Calculated properties

| Crystal | Space group | System | Functional | Remark | Result |
|---|---|---|---|---|---|
| Ti3Nb2W2N7 | P3m1 | Hf substituting for W (site 2 of 2), 12.5% Hf | vdW-DF3-opt2 | - | electronic DOS in a window of about ±0.4 eV centered on the Fermi energy 0.402 states/eV per atom |
| HfCr3Zn2N2 | Cm | - | r²SCAN | - | electronic DOS in a window of about ±0.4 eV centered on the Fermi energy 0.440 states/eV per atom; spin polarization near the Fermi level 0.03 %; maximum local spin moment 2.418 Bohr magnetons; E_mix (ref. Cr2ZnN and Hf2ZnN, both P63/mmc) -104.5 meV/atom |
| Rb2Mn3Se4 | Ibam | - | HSE06 | not the ground state | computed largest eigenvalue gap in the neighborhood of the Fermi level 2.340 eV; computed gap between the highest occupied and lowest unoccupied levels 2.340 eV; maximum local spin moment 4.505 Bohr magnetons |
| MgAuF5 | P-1 | In substituting for Mg, 1 in 4 | PBEsol+U | - | M_tot per cell 1 Bohr magnetons; maximum local spin moment 0.558 Bohr magnetons |
| Cs2PdSb2 | C2/c | iridium substituting for palladium, 1 in 6 | TM | - | M_tot per cell 1 Bohr magnetons; maximum local spin moment 0.550 Bohr magnetons |
| RuOsTe4 | P2/m | (110) surface, 12.8 Å film | PBEsol | - | surface formation energy 0.93 J/m^2 |
| FeSeS | P21/c | (010) surface, 13.8 Å film | HISS | doubtful: the k-points may have missed a band edge, or a crossing of bands | E_vac − E_VBM 6.03 eV |
| TiTaMnIr | - | (110) slab, about 9 Å thick | SCAN+rVV10 | doubtful | work function φ 4.65 eV |
| YbPtGe | Pnma | (001) surface, 11.2 Å film | HSE06 | - | electronic DOS in a window of about ±0.2 eV centered on the Fermi energy 0.450 states/eV per atom |
| CsRbTe3 | Cmc21 | - | PBEsol | without LO-TO splitting | highest optical phonon frequency at Γ 154 1/cm |
| Ba2HfO4 | I4/mmm | (001) surface, 13.3 Å film | PBEsol | doubtful | computed minimum vertical band gap 2.951 eV |
| La3AuGa3Ge2 | P-62m | (10-10) surface, 6.3 Å film | vdW-DF2 | - | electronic DOS in a window of about ±0.2 eV centered on the Fermi energy 0.407 states/eV per atom |